We ran rev-vdW-DF2 on Ti(CH3)Cl2 adsorbed on Si/Ti-terminated Ti5Si3(0001) (remark: the program warned about an electronic state) and found that its longest Ti-Cl bond length in the adsorbate is 2.45 angstrom.